{"formula": "KLiMnCl6", "sg": "P312", "case": "(11-20) surface, 9.3 Å film", "xc": "HSE", "remark": "doubtful: the cell's symmetry or starting geometry may have kept it from a lower structure", "maximum site-projected spin moment [Bohr magnetons]": 3.240}
{"formula": "Ga₄AsSb₃", "sg": "#8", "case": "neutral vacant arsenic site (Va_As) (site 1 of 2), vs. pure elements, 32 atoms/cell", "xc": "HSE", "remark": "doubtful: it includes the strain energy of another functional's geometry", "formation enthalpy [eV]": 3.37}
{"formula": "CuAg₃", "sg": "#187", "xc": "r²SCAN", "remark": "doubtful: the k-mesh, or the interpolation on it, may be too coarse", "lattice parameter a [Å]": 2.831, "length of lattice vector c [Å]": 9.199}
{"formula": "AgSbS2", "sg": "P2/c", "xc": "GGA-PBEsol", "effective mass of electrons [m₀]": 0.31}
{"formula": "Pt₈WMo₃", "sg": "#12", "xc": "r²SCAN", "computed band gap Eg [eV]": 0.00}
{"formula": "Bi₂Ba₄KRbO₁₀", "sg": "#12", "xc": "HSE", "computed band gap Eg [eV]": 3.06}
{"formula": "Ru₅Mo₂W", "sg": "#42", "case": "neutral tungsten antisite on the ruthenium site (W_Ru) (site 1 of 3), vs. pure elements, 32 atoms/cell", "xc": "GAM", "remark": "doubtful: it includes the strain energy of another functional's geometry", "formation enthalpy [eV]": 1.03}
{"formula": "Ni₂ZrMg", "sg": "#225", "case": "(110) slab, 6.6 Å slab", "xc": "BEEF-vdW", "E_vac − EF [eV]": 4.10}
{"formula": "V₂Nb₂PbO₁₁", "sg": "#166", "xc": "DD-RSH-CAM", "median optical excitation energy [eV]": 8.383}
{"formula": "Pd₂AsTe", "sg": "#187", "case": "(11-20) slab, 7.9 Å slab", "xc": "r²SCAN", "near-Fermi-level density of states (DOS, window half-width ≈ 0.2 eV) [states/eV per atom]": 0.466}
{"formula": "InPb2I5", "sg": "Fmmm", "case": "neutral I interstitial, 32-atom cell, from the pure elements", "xc": "vdW-DF3-opt1", "remark": "doubtful: it includes the strain energy of another functional's geometry", "formation enthalpy [eV]": 0.71}
{"formula": "HfTe5", "sg": "Cmcm", "case": "Na substituting for Hf, 1 in 6", "xc": "rev-vdW-DF2", "substitutional energy [eV]": 2.46}
{"formula": "CsKNa2TeSe", "sg": "Pm", "xc": "HSE", "formation energy referenced to the P21/m phases of CsKNa₂Te₂ and CsKNa₂Se₂ [meV per atom]": 9.487}
{"formula": "HgCN₂", "sg": "#14", "case": "gold-on-mercury substitution (Au_Hg), 1/8 substitution", "xc": "r²SCAN+rVV10", "net spin magnetization integrated over the cell [Bohr magnetons]": 0.999, "maximum site-projected spin moment [Bohr magnetons]": 0.167}
{"formula": "MoBaSbO₆", "sg": "#149", "case": "(11-20) slab, 10.8 Å slab", "xc": "GGA-PBEsol", "CBM depth below vacuum [eV]": 4.54}
{"formula": "Ag₂AuPt", "sg": "#25", "xc": "vdW-DF-cx", "near-Fermi-level density of states (DOS, window half-width ≈ 0.2 eV) [states/eV per atom]": 0.352, "average electron speed at the Fermi level [10⁵ m/s]": 8.029}
{"formula": "AlRu₆Nb₂Ti₃", "sg": "#25", "case": "tantalum-on-titanium substitution (Ta_Ti) (next to 8 Ru), 1/6 substitution", "xc": "SOGGA", "remark": "doubtful: the average over energy may be far from the value at the Fermi level itself, and can even change the other way", "near-Fermi-level density of states (DOS, window half-width ≈ 0.4 eV) [states/eV per atom]": 0.674}
{"formula": "Sc3VRu4", "sg": "P4/mmm", "case": "Ta substituting for Sc (14-fold site), 1 in 12", "xc": "r²SCAN+SOC", "remark": "doubtful: it includes the strain energy of another functional's geometry", "substitutional energy [eV]": -0.50}
{"formula": "FeTa₂K₃O₉", "sg": "#164", "xc": "GAM", "maximum site-projected spin moment [Bohr magnetons]": 2.501}
{"formula": "VTiO₄", "sg": "#26", "case": "(110) slab, 10.4 Å slab", "xc": "HSE", "E_surf [J m-2]": 0.49}
{"formula": "GaTi₂C MAX phase", "sg": "#194", "case": "(10-10) slab, 7.9 Å slab", "xc": "LDA", "remark": "doubtful", "near-Fermi-level density of states (DOS, window half-width ≈ 0.2 eV) [states/eV per atom]": 0.674}
{"formula": "Hf3TiSe8", "sg": "P2/m", "case": "sheet, 2 layers", "xc": "HSE06+D3", "CBM depth below vacuum [eV]": 5.09}
{"formula": "Pb₂AlLiO₆", "sg": "#146", "case": "mercury-on-lithium substitution (Hg_Li), 1/4 substitution", "xc": "HSE", "computed largest eigenvalue gap in the neighborhood of the Fermi level [eV]": 1.223, "computed energy of the lowest unoccupied state relative to the highest occupied state [eV]": 0.000}
{"formula": "Al₂Cu₂Ag₃", "sg": "#160", "xc": "EAM (force field)", "remark": "without LO-TO splitting", "highest phonon wavenumber at q = 0 (without LO–TO splitting) [cm⁻¹]": 266}
{"formula": "corundum-type V₂O₃", "case": "hydrogen-on-oxygen substitution (H_O), H doping level: 8.33%", "xc": "TM", "near-Fermi-level density of states (DOS, window half-width ≈ 0.4 eV) [states/eV per atom]": 0.563, "spin polarization P close to the Fermi level [%]": 68.49, "net spin magnetization integrated over the cell [Bohr magnetons]": 17, "maximum site-projected spin moment [Bohr magnetons]": 2.033}
{"formula": "Pt₄SrB", "sg": "#191", "xc": "LDA", "near-Fermi-level density of states (DOS, window half-width ≈ 0.4 eV) [states/eV per atom]": 0.523}
{"formula": "IrRb₂F₆", "sg": "#225", "case": "neutral vacant rubidium site (Va_Rb), 36-site supercell", "xc": "r²SCAN", "net spin magnetization integrated over the cell [Bohr magnetons]": 5, "maximum site-projected spin moment [Bohr magnetons]": 0.872}
{"formula": "Co₂₁B₆Ge₂", "sg": "#225", "case": "platinum-on-cobalt substitution (Pt_Co) (next to 12 Co), 1/21 substitution", "xc": "PBEsol+DMFT", "long-time d-shell moment in the paramagnet (maximum over sites) [Bohr magnetons]": 0.464, "highest instantaneous on-site magnetic moment of the d electrons [Bohr magnetons]": 1.508}
{"formula": "Zn₂Mg₂Sr", "sg": "#139", "case": "(100) slab, 6.6 Å slab", "xc": "HSE", "remark": "doubtful: it includes the strain energy of another functional's geometry", "E_surf [J m-2]": 0.74}
{"formula": "AuRh₃Y₂", "sg": "#166", "case": "nickel-on-gold substitution (Ni_Au), 1/4 substitution", "xc": "HSE", "substitutional energy [eV]": 0.16}
{"formula": "LaSb", "sg": "#123", "case": "(110) slab, 8.8 Å slab", "xc": "GGA-PBEsol", "E_surf [J m-2]": 0.77}
{"formula": "Cu2STe", "sg": "I-42d", "xc": "BEEF-vdW", "near-Fermi-level density of states (DOS, window half-width ≈ 0.2 eV) [states/eV per atom]": 0.759}